| formula | symmetry | case | measured | theory | remark | result |
|---|---|---|---|---|---|---|
| anatase-type SnO2 | I41/amd | - | SnO2 (rutile, P42/mnm): bulk modulus 218 GPa (K' fixed at 7) | LDA | - | bulk modulus B 156 GPa |
| WN | P6_3mc, No. 186 | (10-10) facet, 5.0 Å slab | - | GGA-PBEsol | doubtful: the cells may differ in a second way, such as a distortion that only some of them made, so their differences needn't come from the stated change | surface energy γ 1.41 J/m² |
| cubic Laves phase HfZn2 | - | Ta(Hf) center, x_Ta = 25% | - | rSCAN | - | density of states within about 0.4 eV of the Fermi energy 0.828 states/eV per atom |
| L10 NiPd | P4/mmm, No. 123 | - | - | MEAM (force field) | - | volume per atom 13.1 Å³ per atom |
| HfCu | Pm-3m, No. 221 | (110) facet, 4.5 Å slab | - | GGA-PBE | - | work function Φ 3.91 eV |
| Pd2Co3NiO6 | C2/m, No. 12 | (100) facet, 7.1 Å slab | - | PET-OMat-S (machine-learned potential) | - | surface energy γ 0.88 J/m² |
| TiNbW2Al12 | I4/mmm, No. 139 | Ti(W)^{0} center, simulation box of 32 atoms | - | GGA-PBEsol | - | density of states within about 0.4 eV of the Fermi energy 0.293 states/eV per atom |
| LiGaSe2 | R3m, No. 160 | V(Li)^{0} center, 28-site supercell, all Δμ = 0 relative to the elemental phases | - | PET-OMat-S (machine-learned potential) | - | ΔEf 2.74 eV |
| Ga2AlAs3 | P63mc | Cd substituting for Ga (site 2 of 2), 1 in 12 | - | r²SCAN | - | substitution energy E_sub 1.22 eV |
| NbWS4 | P-6m2, No. 187 | O(i)^{0} center, 24-site supercell, all Δμ = 0 relative to the elemental phases | - | GGA-PBE | doubtful: it includes the strain energy of another functional's geometry | ΔEf 0.27 eV |
| ordered Hf0.5Zr0.5O2 | Pmmn, No. 59 | (100) facet, 3.6 Å slab | - | rev-vdW-DF2 | - | conduction band minimum below the vacuum level 2.81 eV |
| InGaAlN3 | P3m1, No. 156 | (11-20) facet, 8.2 Å slab | - | GGA-PBE | - | calculated energy gap 0.82 eV |